Task: estimate the DFT (PBE) result for a P-for-O substitution (P_O) in a sheet of WO₂ (4.17% P doping) (remark: doubtful).
Answer: net spin magnetisation per cell 0.355 Bohr magnetons and largest single-site spin moment (m_max) 0.016 Bohr magnetons

Task: estimate the PBE+D3(BJ) result for P substituting for S (site 2 of 2) in SnSSe in P3m1 (1 in 8) (remark: doubtful).
Answer: net spin magnetisation per cell 0.096 Bohr magnetons and largest single-site spin moment (m_max) 0.020 Bohr magnetons